Computed values

K2PtC4N4 in P21/c, No. 14 was studied in hybrid DFT (HSE06) (remark: without LO-TO splitting), where its highest-frequency Γ mode without LO–TO splitting equals 2266 1/cm.
Within r2SCAN+rVV10, BeLiPO4 in Pna21, No. 33 (remark: without LO-TO splitting) is found to have a highest-frequency Γ mode without LO–TO splitting of 1189 1/cm.